DFT results

compound, space group, system, functional, remark, top zone-centre optical mode [cm-1]
In6WO12, R-3, -, r²SCAN+D3(BJ)-ATM, without LO-TO splitting, 823
C2 N2 S2 Zn1, No. 12, -, rVV10, without LO-TO splitting, 2108
Br6 Cr1 Cu2, No. 148, using the Cu2MoBr6 cell parameters, rVV10, without LO-TO splitting, 225
magnesium cyanamide (MgCN2), No. 122, -, DFT (r2SCAN), without LO-TO splitting, 2123